Calculations on MoOCl$_{2}$ (C2/m) with B3LYP (remark: it relaxed far from the starting structure) yield a spin moment of Mo of 0.73 μB. With SCAN, we obtain for the molybdenum sulfide Mo$_{2}$S$_{3}$ (P2$_{1}$/m) a spin moment of Mo of 0.09 μB. With revTPSS, we obtain for the molybdenum nitride Mo$_{2}$N (I4$_{1}$/amd) a spin moment of Mo of 0.00 μB. With r2SCAN meta-GGA, we obtain for delta3-MoN a spin moment of Mo of 0.00 μB. With PBE+U, we obtain for Mo3Sb7 (Im-3m) a spin moment of Mo of 2.68 μB. With BLYP, we obtain for the molybdenum germanide Mo$_{5}$Ge$_{3}$ (P6$_{3}$/mcm) a spin moment of Mo of 0.00 μB.